DFT-LDA run on W4Se3Te5 [P3m1, #156] finished: hole mass (harmonic mean over directions) = 1.597 m_e